First-principles data

| Formula | Space group | Functional | EFG tensor eigenvalue Vzz for Cu [×10²¹ V/m²] | η of the EFG at Cu | abs(CQ) for Cu [MHz] | Highest ν_NQR(Cu) [MHz] |
|---|---|---|---|---|---|---|
| Cl6CuLi3 | Cmc2_1 | r2SCAN | -13.1 | 0.10 | 69.7 | 34.9 |